Computed values

Q: What does PBE0 give for trigonal Mg2S3Te3Zn4 (#156)?
A: The theoretical widest gap near the Fermi level is 2.320 eV and the theoretical gap between filled and empty levels is 2.320 eV.

Q: What does GGA-PBE give for orthorhombic Al4TiW (010) (#38) (9.6 Å slab)?
A: The work function is 4.31 eV.

Q: What does HSE give for a slab model of the (0001) surface of Ba3GaN3 (thickness: approx. 8 Å, indexing: ordered cell)?
A: The ionization energy is 3.36 eV.

Task: estimate the GGA-PBEsol result for orthorhombic NiSiTi (001) (13.9 Å slab).
Answer: mean distance to the nearest neighbour 2.373 Å, distance between the film's outermost nuclei 12.66 Å and shortest distance between two atoms 2.248 Å

Task: estimate the GGA-PBEsol result for rhombohedral CaLi4MgSi2 (11-20) (#160) (6.7 Å slab).
Answer: surface energy 0.76 J/m2

Q: What does PET-OMat-S+D3(BJ) (machine-learned potential) give for a neutral H self-interstitial in trigonal H4Mg3Se5 (#164) (vs. pure elements, 36 atoms/cell)?
A: The defect formation energy is 0.42 eV.

Task: estimate the DFT-LDA result for TaW3Se8 (Pmm2).
Answer: density of states within about 0.4 eV of the Fermi level 0.263 states/eV per atom

Task: estimate the GGA-PBEsol result for orthorhombic HfPtSi2 (010) (#31) (5.7 Å slab).
Answer: work function 4.51 eV

Q: What does rev-vdW-DF2 give for an ultrathin sheet of monoclinic PtS4Sn (#10) (2-layer stack)?
A: The theoretical smallest direct gap is 1.412 eV.

Task: estimate the GGA-PBEsol result for tetragonal CaHfO2Te (100) (#107) (7.6 Å slab) (remark: doubtful: it includes the strain energy of another functional's geometry).
Answer: surface energy 0.71 J/m2

Task: estimate the GGA-PBEsol result for ZrTiO4 (C2/m).
Answer: lattice constant a 10.87 Å, lattice constant b 3.885 Å, lattice constant c 7.769 Å, density 4.408 g/cm³, mean distance to the nearest neighbour 1.962 Å and β of the conventional cell 111.1 °
As measured, ZrTiO4 (orthorhombic, Pbcn) has a density of 5.15 g/cm³ (theoretical density from unit cell).

Q: What does GGA-PBEsol give for monoclinic AgLiTa2Te6 (010) (#12) (3.7 Å slab)?
A: The ionization energy is 5.35 eV.